Simulation summary

fluorinated monoclinic HfO2(001), with 7.6 bridging F per nm², surface Hf atom (bonded to 4 O and 2 F, and to Cl of the adsorbate; 1.0 Å below the adsorbate-free surface's top heavy atom) beside intact adsorbed MoO2Cl2, coverage 0.95 per nm² | PBEsol ΔSCF on r2SCAN+rVV10 geometries (remark: its lab check passed, but had no case like this; one of several forms of this termination; the surface is metastable, as it has a lower form; partly dissociated, with a bond stretched by over 18%; less sure for a transition metal in a compound) | hafnium 4f7/2 core-electron binding energy shift (ΔCEBE) from the same level in the substrate 0.57 eV
θ-TaN(0001), with a full layer of NH in the places of the next N, Hf atom (in Cl3Hf; bonded to 3 Cl, and to 3 N of the surface) of the adsorbed product of the step N-H* + HfCl4 → N-HfCl3* + HCl, adsorbate coverage of 1.12 per nm² | RPBE ΔSCF on r2SCAN+rVV10 geometries (remark: not checked against measurements; an idealized termination; the slab is probably too thin, so it may be 0.4 eV off; the product may have lower forms; less sure for a transition metal in a compound) | Hf 4f7/2 binding energy shift relative to Hf bonded to 4 Cl in gas-phase HfCl$_4$, with the work function of the adsorbate-free surface added -5.70 eV
α-cristobalite SiO2(101) with 4.9 single silanols per nm², Hf atom (in C13H17HfO4; bonded to O and 6 C, and to 2 O of the surface) of the adsorbed product of the step O-Hf(MeCp)2(OMe)* + O3 → O-Hf(MeCp)(OMe)(MeCpO3)* (earlier: Hf(MeCp)2Me(OMe) binds at O-H and loses Me as CH4), coverage 0.61 per nm² | HSE06 ΔSCF on r2SCAN+rVV10 geometries (remark: not checked against measurements; the product may have lower forms; less sure for a transition metal in a compound) | core-level Hf 4f7/2 binding-energy shift (relative to Hf bonded to O and 11 C in gaseous Hf(MeCp)2Me(OMe)) 1.17 eV
amorphous InGaZnO$_4$ with a surface OH density of 6.9 nm⁻², Hf atom (bonded to 4 Cl, and to 2 O of the surface) of intact adsorbed HfCl4, adsorbate coverage of 0.86 per nm² | r2SCAN ΔSCF on r2SCAN+rVV10 geometries (remark: not checked against measurements; one small patch, and a learned potential made the glass; the surface is metastable, as it has a lower form; a bond of the surface opens; less sure for a transition metal in a compound) | Hf 4f7/2 XPS peak shift in binding energy, referenced to Hf with 4 bonded Cl neighbours in HfCl$_4$ vapour -2.99 eV | Hf 4f7/2 binding-energy shift excluding final-state relaxation, relative to Hf coordinated to 4 Cl in gaseous HfCl$_4$ -1.80 eV | final-state term of ΔBE(Hf 4f7/2) vs. gas-phase HfCl$_4$ (reference Hf bonded to 4 Cl) -1.19 eV
pristine platinum (111) substrate, Hf atom (in Cl3Hf; bonded to 3 Cl, and to 3 Pt of the surface) of the adsorbed product of the step HfCl4 → HfCl3* + Cl*, adsorbate coverage of 0.94 per nm² | RPBE ΔSCF on r2SCAN+rVV10 geometries (remark: not checked against measurements; the program warned about the relaxation's electronic state; the product may have lower forms; less sure for a transition metal in a compound) | Hf 4f7/2 binding energy shift relative to Hf bonded to 4 Cl in gas-phase HfCl$_4$, with the work function of the adsorbate-free surface added -2.89 eV
β-Si$_3$N$_4$(0001) (6.0 NH$_2$/nm², 6.0 NH/nm²), Hf atom (in C4H15HfN4; bonded to 3 N, and to 2 N of the surface) of the adsorbed product of the step N-Hf(NMe2)3* + N2H4 → N-Hf(NMe2)2(NHNH2)* + HNMe2 (earlier: Hf(NMe2)4 binds at N-H and loses NMe2 as HNMe2), adsorbate coverage of 0.67 per nm² | r2SCAN ΔSCF on r2SCAN+rVV10 geometries (remark: not checked against measurements; the product may have lower forms; less sure for a transition metal in a compound) | Hf 4f7/2 core-level shift referenced to Hf bound to 4 N in gaseous TDMAH -1.12 eV | initial-state part of the Hf 4f7/2 shift (relative to Hf bonded to 4 N in gaseous Hf(NMe2)4) -0.25 eV | final-state (screening) part of the Hf 4f7/2 shift (relative to Hf bonded to 4 N in gaseous Hf(NMe2)4) -0.87 eV
pristine ruthenium (0001) substrate, Hf atom (bonded to 4 N, and to Ru of the surface) of intact adsorbed Hf(NMe2)4, adsorbate coverage of 0.99 per nm² | RPBE ΔSCF on r2SCAN+rVV10 geometries (remark: not checked against measurements; less sure for a transition metal in a compound) | core-level Hf 4f7/2 binding-energy shift (relative to Hf bonded to 4 N in gaseous Hf(NMe2)4, after adding the adsorbate-free surface's work function) -0.16 eV
bare monoclinic ZrO2(-111), Hf atom (bonded to 4 N, and to 2 O of the surface) of intact adsorbed Hf(NEtMe)4, coverage 0.75 per nm² | PBEsol ΔSCF on r2SCAN+rVV10 geometries (remark: not checked against measurements; less sure for a transition metal in a compound) | ΔBE(Hf 4f7/2) vs. Hf bonded to 4 N in Hf(NEtMe)4(g) 0.32 eV